1. Pd2Si in P-62m, silicon self-interstitial, Si-Si dumbbell on Si's site, oriented about ⟨001⟩: RPBE + dilute-defect thermodynamics with r2SCAN vibrations (remark: not checked against measurements; the vibrations may not be converged with the k-points; the crystal distorts easily, so it may depend on the cell; may be far off, as the crystal is nearly unstable; may depend on the cell's size) log₁₀ of the thermal-equilibrium defect concentration per lattice site at 400 °C at exact stoichiometry -8.6, base-10 logarithm of the equilibrium number of defects per lattice site at 400 °C in off-stoichiometric material with 0.2 at.% excess palladium -13.8, base-10 logarithm of the equilibrium number of defects per lattice site at 400 °C in off-stoichiometric material with 0.2 at.% excess silicon -2.5
2. TaSi2 in P6_222, silicon-on-tantalum antisite defect: RPBE + dilute-defect thermodynamics with r2SCAN vibrations (remark: not checked against measurements) log₁₀ of the thermal-equilibrium defect concentration per lattice site at 400 °C at exact stoichiometry -21.2, base-10 logarithm of the equilibrium number of defects per lattice site at 400 °C in off-stoichiometric material with 0.2 at.% excess silicon -5.3, base-10 logarithm of the equilibrium number of defects per lattice site at 400 °C in off-stoichiometric material with 0.2 at.% excess tantalum -39.9
3. AlRe2 in I4/mmm, aluminum self-interstitial, in an open site, not as a dumbbell, lowest such form found: PBEsol + dilute-defect thermodynamics with r2SCAN vibrations (remark: not checked against measurements) log₁₀ of the thermal-equilibrium defect concentration per lattice site at 400 °C at exact stoichiometry -52.6, base-10 logarithm of the equilibrium number of defects per lattice site at 400 °C in off-stoichiometric material with 0.2 at.% excess aluminum -47.7, base-10 logarithm of the equilibrium number of defects per lattice site at 400 °C in off-stoichiometric material with 0.2 at.% excess rhenium -57.6
4. NiSi2 in Fm-3m, nickel self-interstitial, in an open site, not as a dumbbell, lowest such form found: r2SCAN + dilute-defect thermodynamics with r2SCAN vibrations (remark: not checked against measurements; which defect holds an off-stoichiometry is unsure) log₁₀ of the thermal-equilibrium defect concentration per lattice site at 400 °C at exact stoichiometry -16.9, base-10 logarithm of the equilibrium number of defects per lattice site at 400 °C in off-stoichiometric material with 0.2 at.% excess nickel -13.8, base-10 logarithm of the equilibrium number of defects per lattice site at 400 °C in off-stoichiometric material with 0.2 at.% excess silicon -19.1
5. WAl5 in P6_322, tungsten-on-aluminum antisite defect, site of multiplicity 6 and symmetry .2.: RPBE + dilute-defect thermodynamics with r2SCAN vibrations (remark: not checked against measurements) log₁₀ of the thermal-equilibrium defect concentration per lattice site at 400 °C at exact stoichiometry -13.1, base-10 logarithm of the equilibrium number of defects per lattice site at 400 °C in off-stoichiometric material with 0.2 at.% excess aluminum -19.9, base-10 logarithm of the equilibrium number of defects per lattice site at 400 °C in off-stoichiometric material with 0.2 at.% excess tungsten -4.6
6. Ni2Si in Pnma, silicon self-interstitial, Si-Si dumbbell on Si's site, oriented about ⟨201⟩: PBEsol + dilute-defect thermodynamics with r2SCAN vibrations (remark: not checked against measurements) log₁₀ of the thermal-equilibrium defect concentration per lattice site at 400 °C at exact stoichiometry -32.7, base-10 logarithm of the equilibrium number of defects per lattice site at 400 °C in off-stoichiometric material with 0.2 at.% excess nickel -35.8, base-10 logarithm of the equilibrium number of defects per lattice site at 400 °C in off-stoichiometric material with 0.2 at.% excess silicon -23.9
7. LiAl3 in Pm-3m, aluminum self-interstitial, Al-Al dumbbell on Al's site, oriented about ⟨001⟩: RPBE + dilute-defect thermodynamics with r2SCAN vibrations (remark: not checked against measurements) log₁₀ of the thermal-equilibrium defect concentration per lattice site at 400 °C at exact stoichiometry -15.0, base-10 logarithm of the equilibrium number of defects per lattice site at 400 °C in off-stoichiometric material with 0.2 at.% excess aluminum -15.0, base-10 logarithm of the equilibrium number of defects per lattice site at 400 °C in off-stoichiometric material with 0.2 at.% excess lithium -15.0
8. HfAl3 in I4/mmm, hafnium self-interstitial, in an open site, not as a dumbbell, lowest such form found, D022 structure: r2SCAN + dilute-defect thermodynamics with r2SCAN vibrations (remark: not checked against measurements) log₁₀ of the thermal-equilibrium defect concentration per lattice site at 400 °C at exact stoichiometry -26.1, base-10 logarithm of the equilibrium number of defects per lattice site at 400 °C in off-stoichiometric material with 0.2 at.% excess aluminum -35.9, base-10 logarithm of the equilibrium number of defects per lattice site at 400 °C in off-stoichiometric material with 0.2 at.% excess hafnium -22.0
9. CaAl4 in I4/mmm, aluminum self-interstitial, in an open site, not as a dumbbell, lowest such form found: r2SCAN + dilute-defect thermodynamics with r2SCAN vibrations (remark: not checked against measurements) log₁₀ of the thermal-equilibrium defect concentration per lattice site at 400 °C at exact stoichiometry -14.0, base-10 logarithm of the equilibrium number of defects per lattice site at 400 °C in off-stoichiometric material with 0.2 at.% excess aluminum -13.2, base-10 logarithm of the equilibrium number of defects per lattice site at 400 °C in off-stoichiometric material with 0.2 at.% excess calcium -17.3
10. Al8Mo3 in C2/m, Mo vacancy, site of multiplicity 2 and symmetry 2/m, cell with β = 101°: r2SCAN + dilute-defect thermodynamics with r2SCAN vibrations (remark: this method missed its lab check on diffusion in compounds; uses lower magnetic states in which it wasn't relaxed) log₁₀ of the thermal-equilibrium defect concentration per lattice site at 400 °C at exact stoichiometry -13.5, base-10 logarithm of the equilibrium number of defects per lattice site at 400 °C in off-stoichiometric material with 0.2 at.% excess aluminum -4.9, base-10 logarithm of the equilibrium number of defects per lattice site at 400 °C in off-stoichiometric material with 0.2 at.% excess molybdenum -21.4
11. CaSi2 in R-3m, Ca vacancy: RPBE + dilute-defect thermodynamics with r2SCAN vibrations (remark: the same calculation in r2SCAN missed its lab check on diffusion in compounds) log₁₀ of the thermal-equilibrium defect concentration per lattice site at 400 °C at exact stoichiometry -5.6, base-10 logarithm of the equilibrium number of defects per lattice site at 400 °C in off-stoichiometric material with 0.2 at.% excess calcium -11.9, base-10 logarithm of the equilibrium number of defects per lattice site at 400 °C in off-stoichiometric material with 0.2 at.% excess silicon -2.5
12. Al3Cu2 in P-3m1, aluminum-on-copper antisite defect: r2SCAN + dilute-defect thermodynamics with r2SCAN vibrations (remark: not checked against measurements) log₁₀ of the thermal-equilibrium defect concentration per lattice site at 400 °C at exact stoichiometry -9.2, base-10 logarithm of the equilibrium number of defects per lattice site at 400 °C in off-stoichiometric material with 0.2 at.% excess aluminum -9.1, base-10 logarithm of the equilibrium number of defects per lattice site at 400 °C in off-stoichiometric material with 0.2 at.% excess copper -9.4
13. TiAl2 in Cmmm, titanium vacancy, with the a axis shorter than b: RPBE + dilute-defect thermodynamics with r2SCAN vibrations (remark: the same calculation in r2SCAN missed its lab check on diffusion in compounds) log₁₀ of the thermal-equilibrium defect concentration per lattice site at 400 °C at exact stoichiometry -9.3, base-10 logarithm of the equilibrium number of defects per lattice site at 400 °C in off-stoichiometric material with 0.2 at.% excess aluminum -5.9, base-10 logarithm of the equilibrium number of defects per lattice site at 400 °C in off-stoichiometric material with 0.2 at.% excess titanium -12.7
14. NiSi in Pnma, silicon-on-nickel antisite defect: RPBE + dilute-defect thermodynamics with r2SCAN vibrations (remark: not checked against measurements) log₁₀ of the thermal-equilibrium defect concentration per lattice site at 400 °C at exact stoichiometry -13.4, base-10 logarithm of the equilibrium number of defects per lattice site at 400 °C in off-stoichiometric material with 0.2 at.% excess nickel -22.7, base-10 logarithm of the equilibrium number of defects per lattice site at 400 °C in off-stoichiometric material with 0.2 at.% excess silicon -2.8
15. AlRh in Pm-3m, aluminum-on-rhodium antisite defect: r2SCAN + dilute-defect thermodynamics with r2SCAN vibrations (remark: not checked against measurements) log₁₀ of the thermal-equilibrium defect concentration per lattice site at 400 °C at exact stoichiometry -22.3, base-10 logarithm of the equilibrium number of defects per lattice site at 400 °C in off-stoichiometric material with 0.2 at.% excess aluminum -11.7, base-10 logarithm of the equilibrium number of defects per lattice site at 400 °C in off-stoichiometric material with 0.2 at.% excess rhodium -33.0
16. AlZr in Cmcm, zirconium self-interstitial, in an open site, not as a dumbbell, lowest such form found: RPBE + dilute-defect thermodynamics with r2SCAN vibrations (remark: not checked against measurements) log₁₀ of the thermal-equilibrium defect concentration per lattice site at 400 °C at exact stoichiometry -25.9, base-10 logarithm of the equilibrium number of defects per lattice site at 400 °C in off-stoichiometric material with 0.2 at.% excess aluminum -29.0, base-10 logarithm of the equilibrium number of defects per lattice site at 400 °C in off-stoichiometric material with 0.2 at.% excess zirconium -22.9